## methylated amorphous SiO2 with 2.8 × 10¹⁴ Si-CH3/cm² and 1.4 × 10¹⁴ OH/cm² (SiOCH model), reaction BuPO3H2 → O2P(OH)Bu* + H* (by O-H scission, opening one of the surface's Si-O bonds; BuPO3H2 = butylphosphonic acid), 1.45 nm² surface unit cell, gas-phase pressure of 10 Pa
transition-state theory on optB88-vdW//r2SCAN+rVV10 results
remark: r2SCAN+rVV10 missed its lab check on sticking probabilities; a lower path may exist; one patch of a glass that a learned potential made; the product can fall back, so it assumes a further step that takes 1 s; the slab may have a lower form; with estimated vibrations
lg(r_net / s⁻¹) per site, competing pathways excluded, T = 150 °C: -8.9
lg(r_net / s⁻¹) per site, competing pathways excluded, T = 250 °C: -9.7
lg(r_net / s⁻¹) per site, competing pathways excluded, T = 350 °C: -10.8
lg(r_net / s⁻¹) per site, competing pathways excluded, T = 450 °C: -11.6

## monoclinic HfO2 (space group P21/c), interstitial N, charge -1, at a 3-fold site of O, C1 symmetry, local vibrational mode: the only one, mainly a stretch of O-N
RPBE at r2SCAN's lattice results
remark: its lab check passed, but had no case like this; the structure may be metastable in r2SCAN
ω_harm: 849 cm-1

## a (001) superlattice of perovskite SrTiO3 and BaTiO3, 3 and 1 cation planes in turn, stress-free, space group Cm, pseudocubic axes a ≤ b
r2SCAN+rVV10 results
remark: this method missed its lab check; the cell is polar, so this may be a frozen ferroelectric's response; its symmetry isn't settled; omits the quantum motion that keeps real SrTiO3 non-polar
frequency of the soft mode polarized along a: 93 cm-1
soft TO mode frequency for E ∥ b: 93 cm-1
soft-mode frequency along the c axis: 102 cm-1
soft-mode share of the a-axis lattice permittivity: 0.51
proportion of the ionic dielectric response along b arising from the soft phonon: 0.51
soft-mode share of the c-axis lattice permittivity: 0.42

## atomic H adsorbed on Ru(0001) precovered with 1.3 dmpd per nm², 1.59 nm² cell, dmpd: 2,4-dimethylpentadienyl
rev-vdW-DF2 results
remark: this method missed its lab check on clean surfaces; the clean surface's cell may differ in width
change in adsorption energy relative to the clean surface (positive = weaker binding): 0.05 eV

## amorphous Al2O3 film surface with an areal OH density of 7.2/nm², reaction Ru(chd)(CO)3 → Ru(chd)(CO)2* + CO (Ru(chd)(CO)3 = tricarbonyl(1,3-cyclohexadiene)ruthenium), 1.11 nm² supercell
r2SCAN+rVV10 results
remark: one patch of a glass that a learned potential made; other bonds change too; the slab has a lower form
newly formed Ru-O bond length in the product: 2.25 angstrom

## Mo(211) surface
r2SCAN+rVV10 results
remark: the slab's magnetism may be an artefact
d-band centre of top-layer Mo with respect to EF: -0.21 eV

## monoclinic InGaZnO4 (space group P2/m), Co replacing Ga, Ga and Zn ordered in rows, charge 0, spin 2, about Cs symmetry, nucleus: O with 1 Co at 1.87 Å, 1 Ga at 1.89 Å and 1 Zn at 2.01 Å, 1.87 Å from the atom with the most spin, mean of 2 alike
PBEsol on HSE06 geometries results
isotropic ¹⁷O HFCC: -15.0 MHz
¹⁷O anisotropic HFCC A_aniso (A∥ = A_iso + 2A_aniso): -2.52 MHz
¹⁷O quadrupolar coupling constant CQ: 3.88 MHz
atomic spin population (Voronoi partitioning): 0.233 electrons

## a shorted capacitor of tetragonal (P4mm) BaTiO3 (001) between Pt(001) electrodes, 17 cation planes thick, ending in BaO, fcc Pt strained to fit the film, abrupt single-domain model
LDA on r2SCAN+rVV10 geometries results
remark: the same calculation in r2SCAN+rVV10 missed its lab check; includes any change in the interface's bonding
n-type SBH difference between polarization states (away from minus toward the electrode): -0.36 eV

## IrO(CH2CHCHCH2)(ads) → IrO(ads) + CH2CHCHCH2(ads) on Ir(211)
harmonic transition-state theory on r2SCAN+rVV10//rev-vdW-DF2 results
remark: the same calculation in rev-vdW-DF2 missed its lab check on barriers; the barrier may be far too high, as the path may not begin at the reactant's lowest pose
base-10 logarithm of the forward reaction rate constant in s⁻¹ at 200 °C: 8.1
base-10 logarithm of the forward reaction rate constant in s⁻¹ at 300 °C: 9.0
base-10 logarithm of the forward reaction rate constant in s⁻¹ at 400 °C: 9.6
log₁₀(k_−1/s⁻¹), reverse step, per site with θ = 1 for each reacting adsorbate, T = 300 °C: 1.0

## Ga,Sc-codoped t-ZrO2 (P42/nmc) with 3.12% Ga and 3.12% Sc on the cation sublattice and 1.56% of O sites vacant for charge compensation, stress-free, Zr30GaScO63 SQS supercell, one configuration
HSE06 results
remark: not checked against measurements
smallest of the three pseudocubic lattice parameters: 5.070 angstrom
intermediate axis length of the pseudocubic unit cell: 5.070 angstrom
length of the longest pseudocubic cell edge: 5.178 angstrom

## clean p(2×2) Ge(100) with tilted (buckled) surface dimers and adsorbed O3, 0.78 intact molecules per nm²
r2SCAN+rVV10 results
remark: at best metastable, as a reacted form is lower in r2SCAN+rVV10
shortest bond from adsorbate O to surface Ge: 1.85 angstrom
largest Δr(O–O) upon adsorption: 0.194 angstrom

## bare W(110), reaction SiH3(NiPr2) → SiH2(NiPr2)* + H* (SiH3(NiPr2) = (diisopropylamino)silane) at a full inhibitor layer of aniline (bound by aniline → C6H6N* + ½ H2; 2.0 per nm²), less one molecule per cell,, 1.48 nm² cell
rev-vdW-DF2//r2SCAN+rVV10 results
remark: not checked against measurements; other bonds change too
TS energy relative to separated reactants: -3.69 eV
ΔE_rxn (separated reactants → adsorbed products): -4.01 eV

## an isolated pair of neutral B and Te atoms, lowest electronic state found, relative to the separate atoms
scalar-relativistic CCSD(T) results
remark: not checked against measurements
interatomic potential energy U(r) at r = 0.45 Å: 774.3 eV
interatomic potential energy U(r) at r = 0.5 Å: 583.4 eV
interatomic potential energy U(r) at r = 0.6 Å: 337.4 eV
interatomic potential energy U(r) at r = 0.7 Å: 201.9 eV
interatomic potential energy U(r) at r = 0.8 Å: 126.0 eV
interatomic potential energy U(r) at r = 0.9 Å: 81.23 eV

## gas-phase dissociation SbCl2(SMe) → SbCl(SMe) + Cl
ωB97M-V//ωB97X-D3(BJ) results
remark: not checked against measurements
bond strength (BDE, 0 K): 3.38 eV

## wurtzite CdS (space group P63mc), interstitial Mo
HSE06 results
remark: a lower state may be missing; less sure for a partly filled d or f shell; this method missed its lab check
E(3+/2+) - E_VBM: 1.20 eV
E_CBM - E(3+/2+): 1.03 eV
E(2+/+) - E_VBM: 1.88 eV
E_CBM - E(2+/+): 0.35 eV
E(+/0) - E_VBM: 2.20 eV
E_CBM - E(+/0): 0.03 eV

## amorphous indium zinc oxide with an atomic In:Zn ratio of 2:1, Zn atom (bonded to 4 O at 1.92 to 2.05 Å), no defects, quench #1
HSE06 on r2SCAN geometries results
remark: such values missed their lab check; a learned potential made the glass
⁶⁷Zn quadrupole coupling constant (C_Q): -20.1 MHz

## surface-bound Ni(PF3)3 on silicon-terminated NiSi2(111)
optB88-vdW//rev-vdW-DF2 results
remark: the same calculation in rev-vdW-DF2 missed its lab check
formation energy relative to Ni(s), HF(g), PH3(g) and H2(g): -6.94 eV

## amorphous indium zinc oxide with an atomic In:Zn ratio of 1:1, O atom (bonded to 2 In and 2 Zn; 2.93 Å from the defect) at an O vacancy (charge +2; the missing O was bonded to 3 In; nearest metals In at 1.9 Å, In at 2.1 Å, In at 2.6 Å, Zn at 2.9 Å and Zn at 3.3 Å)
HSE06 on r2SCAN geometries results
remark: such values missed their lab check; a learned potential made the glass; the sign means little, as η is near 1
oxygen-17 quadrupolar coupling C_Q: -1.76 MHz

## clean Cu(111), reaction Mo(NtBu)2(NMe2)2 → C12H29MoN4* + H* (by C-H scission; Mo(NtBu)2(NMe2)2 = bis(tert-butylimido)bis(dimethylamido)molybdenum), 1.48 nm² surface unit cell, gas-phase pressure of 10 Pa
transition-state theory on rev-vdW-DF2//r2SCAN+rVV10 results
remark: this method missed its lab check on sticking probabilities; with estimated vibrations
activation energy of the reaction from the adsorbed state, from the local Arrhenius slope at 250 °C: 0.99 eV
base-10 logarithm of the unimolecular rate constant from the adsorbed state in s⁻¹ at 250 °C: 4.3
lg(k_rev/s⁻¹), T = 250 °C: 7.3
log10 of the reactive sticking probability at 250 °C: -7.0

## gas-phase reaction SiH2(NEt2)2 + HF → SiH2F(NEt2) + HNEt2
ωB97M(2)//PBE0-D3(BJ) results
remark: not checked against measurements; the barrier from the reactants' complex may be much higher
enthalpy of activation, ΔH‡, at T = 298 K for a single step, with separated reactants as the zero of enthalpy: 7.4 kJ/mol

## one chromium atom on free-standing graphene with a six-atom hole (one ring) whose 6 rim atoms are replaced by nitrogen
rev-vdW-DF2 on r2SCAN+rVV10 geometries results
remark: the same calculation in r2SCAN+rVV10 missed its lab check
adsorption energy at the most stable site, relative to the isolated atom (positive = bound): 4.48 eV
ΔE at the most stable site, relative to an adatom on the defect-free sheet: -4.07 eV

## splitting of adsorbed cyclo[CH(SiCl2)CHCHCHCH] into surface-bound Cp and SiCl2 fragments on the PtSi(011) slab terminated by silicon (cell edges b < a < c)
RPBE//rev-vdW-DF2 results
activation energy (Ea) relative to the adsorbed reactant state: 1.31 eV

## a C dangling bond (backed by three Si) near the interface of SiO2 on the polar faces of 4H-SiC, 0.9 Å into the 4H-SiC from interface 2, the C face, (000-1), of 4H-SiC against SiO2
TASK results
remark: one site in one model; one charge is only metastable; the same calculation in HSE06 failed its lab check
thermodynamic charge-state transition energy (+1/0) measured from the valence band top of 4H-SiC: -0.25 eV

## CN-covered Si-terminated Mo5Si3(110), surface cell area 1.01 nm²
r2SCAN+rVV10//rev-vdW-DF2 results
remark: not checked against measurements; the surface itself rearranges
integral formation energy per adsorbate at 9.9 nm⁻² coverage, vs. CH4(g), NH3(g) and H2(g): 3.11 eV
integral formation energy per adsorbate at 10.9 nm⁻² coverage, vs. CH4(g), NH3(g) and H2(g): 3.22 eV